Simulation summary

Ag₆AuZn (No. 38) by DFT (r2SCAN) => E_form -0.04 eV atom⁻¹